When a neutral W vacancy in NbWS3Te (Pm) (36-atom cell, from the pure elements) is calculated with r2SCAN+D3(BJ), the formation energy is 4.2 eV.
When a neutral Ti vacancy (6-fold site) in Ti10PtSb5 (I422) (32-atom cell, from the pure elements) is calculated with DFT (PBEsol), the formation energy is 1.9 eV.
We ran DFT (r2SCAN) on a neutral Ti vacancy defect (site 1 of 2) in HfNb2Ti3C6 (hafnium niobium titanium carbide) (C2/m, monoclinic) (supercell size: 36 atoms, reference: pure elements) and found that its formation energy is 7.6 eV.
We ran MS1 on a neutral Al-on-Zr antisite in Zr2PtPdAl2 (P-6m2) (36-atom cell, from the pure elements) (remark: doubtful: it includes the strain energy of another functional's geometry) and found that its formation energy is 0.7 eV.
We ran r2SCAN+SOC on the neutral N interstitial in Hf2AgZn2 intermetallic (P4/mbm, tetragonal) (supercell size: 30 atoms, reference: pure elements) (remark: doubtful: it includes the strain energy of another functional's geometry) and found that its formation energy is -2.0 eV.
When a neutral Cu vacancy defect in Ni3CuAl4 intermetallic (Im-3m, cubic) (supercell size: 32 atoms, reference: pure elements) is calculated with vdW-DF2 (remark: doubtful: it includes the strain energy of another functional's geometry), the formation energy is -0.4 eV.
We ran r2SCAN+D3(BJ) on neutral Ca on the Sn site in CaSnN2 (calcium tin nitride) (R-3m, rhombohedral) (supercell size: 28 atoms, reference: pure elements) (remark: doubtful: it includes the strain energy of another functional's geometry) and found that its formation energy is 1.1 eV.
When a neutral Cu vacancy defect in Ba2CuSn3 intermetallic (Fmmm, orthorhombic) (supercell size: 24 atoms, reference: pure elements) is calculated with optB88-vdW (remark: doubtful: it includes the strain energy of another functional's geometry), the formation energy is 0.1 eV.
We ran DFT (PBEsol) on a neutral Pd vacancy (site 4 of 4) in MgPd9Cu2 (P4/mmm) (48-atom cell, from the pure elements) and found that its formation energy is 1.5 eV.
We ran DFT (PBEsol) on a neutral Ru vacancy defect in RuIr3Co3 intermetallic (P6_3/m, hexagonal) (supercell size: 28 atoms, reference: pure elements) and found that its formation energy is 2.0 eV.
When a neutral Mn vacancy defect in LaMnGe (lanthanum manganese germanide) (P4/nmm, tetragonal) (supercell size: 24 atoms, reference: pure elements) is calculated with DFT (PBEsol), the formation energy is 0.6 eV.
We ran DFT (LDA) on a neutral Pd-on-Si antisite in BaPdGeSi2 (I4mm) (45-atom cell, from the pure elements) (remark: doubtful: it includes the strain energy of another functional's geometry) and found that its formation energy is 0.2 eV.
When a neutral Zr vacancy defect (site 2 of 3) in Zr6CrN7 (zirconium chromium nitride) (R-3m, rhombohedral) (supercell size: 42 atoms, reference: pure elements) is calculated with hybrid DFT (HSE06) (remark: doubtful: it includes the strain energy of another functional's geometry), the formation energy is 3.1 eV.
When a neutral Mg-on-Ag antisite in Mg4La5Ag (P4/mmm) (40-atom cell, from the pure elements) is calculated with DFT (r2SCAN), the formation energy is 0.5 eV.
We ran hybrid DFT (HSE06) on a neutral Ge vacancy defect (5-fold site) in Sr2Ag4SnGe3 (strontium silver tin germanide) (P-4m2, tetragonal) (supercell size: 30 atoms, reference: pure elements) (remark: doubtful: it includes the strain energy of another functional's geometry) and found that its formation energy is 0.9 eV.
When a neutral Au vacancy defect (8-fold site) in Sr2Au3Ga4Bi intermetallic (P-4m2, tetragonal) (supercell size: 30 atoms, reference: pure elements) is calculated with DFT (PBEsol) (remark: doubtful: it relaxed to a cell whose proportions differ from the given one's by over 8%), the formation energy is 0.7 eV.
We ran DFT (r2SCAN) on a neutral Co vacancy in CoAg4Al3 (R3m) (32-atom cell, from the pure elements) (remark: doubtful: it includes the strain energy of another functional's geometry) and found that its formation energy is 1.3 eV.
We ran DFT (r2SCAN) on a neutral C vacancy defect (site 2 of 6) in TiMoSiC3 (P3m1, trigonal) (supercell size: 48 atoms, reference: pure elements) (remark: doubtful) and found that its formation energy is -0.2 eV.
When neutral Se on the Pb site (site 2 of 2) in MgPb2Sn2Se5 (magnesium lead tin selenide) (Imm2, orthorhombic) (supercell size: 30 atoms, reference: pure elements) is calculated with hybrid DFT (HSE06) (remark: doubtful: it includes the strain energy of another functional's geometry), the formation energy is 2.0 eV.
We ran optB86b-vdW on a neutral Nb vacancy defect in Nb2CuC MAX phase (supercell size: 32 atoms, reference: pure elements) (remark: doubtful: it includes the strain energy of another functional's geometry) and found that its formation energy is 3.5 eV.
We ran hybrid DFT (HSE06) on the neutral N interstitial in Ru4Ir intermetallic (R-3m, rhombohedral) (Ru-rich limit, 35-atom supercell) (remark: doubtful: it includes the strain energy of another functional's geometry) and found that its formation energy is 0.2 eV.
We ran hybrid DFT (HSE06) on neutral Se on the S site (site 1 of 3) in NbW3S6Se2 (P-6m2, hexagonal) (supercell size: 36 atoms, reference: pure elements) (remark: doubtful: it includes the strain energy of another functional's geometry) and found that its formation energy is 0.4 eV.
We ran AM05 on a neutral Pb vacancy (site 3 of 7) in Pb7SSe4Te2 (I4mm) (28-atom cell, from the pure elements) (remark: doubtful: it includes the strain energy of another functional's geometry) and found that its formation energy is 1.5 eV.
We ran r2SCAN+SOC on neutral Pd on the Mg site in MgZrPdCu intermetallic (F-43m, cubic) (supercell size: 32 atoms, reference: pure elements) (remark: doubtful: it includes the strain energy of another functional's geometry) and found that its formation energy is 0.1 eV.